DFT results

Rb$_2$KNaCu$_2$Sb$_2$ (Pm, No. 6), at the lattice parameters of Rb$_2$KNaCu$_2$As$_2$ | r2SCAN | effective mass of electrons: 0.42 m0
ordered GeS$_{0.5}$Se$_{0.5}$ (Pmn2$_1$, No. 31), under biaxial strain of +0.8% in the (010) plane | rev-vdW-DF2 (remark: doubtful) | effective mass of electrons: 0.27 m0
C$_7$H$_8$S (P2$_1$, No. 4), under biaxial strain of +3.6% in the (010) plane | r2SCAN+D4 | effective mass of electrons: 1.41 m0
Na$_2$PtC$_6$N$_6$ (P$\bar{3}$1m, No. 162), under biaxial strain of +1.5% in the (0001) plane | r2SCAN (remark: doubtful) | effective mass of electrons: 3.59 m0
SrLiTeF (P4/nmm, No. 129) | mBEEF (remark: doubtful) | effective mass of electrons: 0.42 m0
ScInGaCoO6 (R3) | PBEsol (remark: doubtful) | effective mass of electrons: 2.45 m0
C10H8N2S (P-1), at 3 GPa | r2SCAN+D3(BJ)-ATM | effective mass of electrons: 2.34 m0
C6H16Al2Cl4N2 (P-1), at 0.5 GPa | rVV10 | effective mass of electrons: 1.00 m0
CAl$_4$I$_6$O (R3m, No. 160) | HSEsol | effective mass of electrons: 0.66 m0
Sr4PBiS (I4mm), at 2 GPa | HSE06 | effective mass of electrons: 0.14 m0
germanium tetrabromide (GeBr$_4$) (I$\bar{4}$2m, No. 121), at 3 gigapascals | r2SCAN+D3(BJ)-ATM | effective mass of electrons: 0.82 m0
Ca$_2$HfS$_4$ (Pbam, No. 55), at the lattice parameters of Sr$_2$HfS$_4$ | GLLB-SC | effective mass of electrons: 0.68 m0
K$_5$AgO$_2$Se (P4/mmm, No. 123), under uniaxial strain of -1% in the [001] direction | PBEsol+D3 | effective mass of electrons: 0.47 m0
Ga$_6$Al$_2$Se$_5$S$_3$ (P3m1, No. 156) | rev-vdW-DF2 | effective mass of electrons: 0.64 m0
AlGaPbBr$_6$ (R3, No. 146), under uniaxial strain of +0.5% in the [11$\bar{2}$0] direction | rev-vdW-DF2 | effective mass of electrons: 0.46 m0
ordered Al$_{0.5}$Ga$_{0.5}$N (P$\bar{3}$m1, No. 164) | PBEsol | effective mass of electrons: 0.34 m0
C$_{10}$H$_4$Br$_4$N$_2$ (Cc, No. 9), at 6 gigapascals | r2SCAN-L | effective mass of electrons: 2.24 m0
TlInF$_6$ (R$\bar{3}$, No. 148) | HSE06 (remark: doubtful: it relaxed to a cell whose proportions differ from the given one's by over 8%) | effective mass of electrons: 0.50 m0
Pb$_3$Sn$_2$CdS$_6$ (C2/m, No. 12) | HSE06 | effective mass of electrons: 0.17 m0
Cu2SiSe3 (Cc) | PBEsol | effective mass of electrons: 0.06 m0
Te$_2$As$_2$Se (R$\bar{3}$m, No. 166) | rev-vdW-DF2 (remark: doubtful: the gap is so narrow that the bands may be inverted) | effective mass of electrons: 0.07 m0
Hf$_2$ZrTiO$_8$ (Pm, No. 6), under uniaxial strain of +1% in the [001] direction | r2SCAN | effective mass of electrons: 1.44 m0
LiSb$_3$O$_4$Br$_2$ (Amm2, No. 38) | HSE06 | effective mass of electrons: 0.54 m0
Pb$_2$TaNbO$_7$ (Amm2, No. 38) | r2SCAN | effective mass of electrons: 1.07 m0
MgHg$_2$ZnTe$_4$ (Pmm2, No. 25), -3% [001] uniaxial strain, lateral dimensions fixed | HSE06 | effective mass of electrons: 0.09 m0
C$_6$H$_{12}$N$_2$S$_4$ (P$\bar{1}$, No. 2), at 1 gigapascals | HSE06+D3(BJ) (remark: doubtful) | effective mass of electrons: 0.58 m0
Ba$_2$Ca$_2$As$_2$O (I4/mmm, No. 139) | PBEsol | effective mass of electrons: 0.14 m0
RbPaF$_6$ (Cmme, No. 67), at 7.5 gigapascals | rVV10 (remark: doubtful) | effective mass of electrons: 6.67 m0
C$_{10}$H$_{24}$P$_2$O$_4$ (C2/m, No. 12) | rVV10 | effective mass of electrons: 1.99 m0
HgZn4S5 (I-4) | r2SCAN | effective mass of electrons: 0.18 m0
ordered Sn$_{0.5}$Si$_{2.5}$N$_4$ (Pm, No. 6) | MGGAC | effective mass of electrons: 0.55 m0
CaMgYTaO6 (F-43m) | optB86b-vdW | effective mass of electrons: 0.89 m0